Computed values

formula	space group	case	method	frequency at 50% cumulative lattice thermal conductivity for 100 nm grains [cm^-1]	frequency at 90% cumulative lattice thermal conductivity for 100 nm grains [cm^-1]
TmBi2O4Cl	P4/mmm	at 600 kelvin	r²SCAN	72	350
gallium sesquiselenide	I4_1md	at 600 kelvin	r2SCAN+rVV10	33	143
BaZrN2	P4/nmm	at 600 kelvin	r²SCAN	127	519
clinopyroxene CaZnGe2O6	C2/c	at 300 K	r²SCAN	79	252
Ca2CrN3	P-1	at 300 K	r²SCAN	102	263
Al(SeO4)F	C2/c	at 300 kelvin	r²SCAN	105	361
Fe2(SeO3)3	P63/m	at 600 K	r2SCAN+U	45	156
ilmenite-type calcium metastannate	-	at 300 kelvin	r²SCAN	93	234
MgIn2N2	R-3m	at 600 K	r²SCAN	94	172
Hf2Te	C2/m	at 300 kelvin	r²SCAN	49	113
Ca3Ga2N4	C2/m	at 300 kelvin	r²SCAN	109	271
Ca2SiF8	C2/m	at 300 K	r²SCAN	89	256
ZnInAlTeSe3	P1	at 300 K	r2SCAN+rVV10	43	81
Rb2Te5	C2/m	at 300 kelvin	r2SCAN+rVV10	31	92
CdZnSi2As4	I-4	at 300 K	r²SCAN	62	155
Cs2Pd3S4	Fmmm	at 300 kelvin	r2SCAN+rVV10	82	143
Si2Se	Cmcm	at 300 kelvin	r2SCAN+rVV10	110	235
BiRuO4	Pc	at 600 kelvin	r²SCAN	66	333
BiZrO4	P-1	at 600 kelvin	r²SCAN	52	313
NdTeF	P4/nmm	at 300 kelvin	r²SCAN	69	133
CoPtF6	R-3	at 300 kelvin	r2SCAN+U	67	183
Sr3CaIr2O9	P2_1/c	at 600 kelvin	r²SCAN	49	115
FeScIn2O6	R3	at 600 K	r2SCAN+U	84	224
lead tetroxide	P4_2/mbc	at 300 kelvin	r²SCAN	40	286
Mg2GaTaN4	Pmn2_1	at 600 kelvin	r²SCAN	98	261
NiCrO(PO4)	C2/c	at 600 K	r2SCAN+U	116	295
AgBSe2	P-1	at 300 kelvin	r2SCAN+rVV10	25	90
GdPS	Pnma	at 600 kelvin	r²SCAN	73	166
Sr2ZnPN	P2_1/m	at 300 kelvin	r²SCAN	74	155
thulium pentaphosphide	P2_1/m	at 300 kelvin	r²SCAN	72	179
NiCo2SiO4	Cm	at 300 kelvin	r2SCAN+U	78	167
ZnGa2Se2S2	C2	at 600 kelvin	r²SCAN	53	96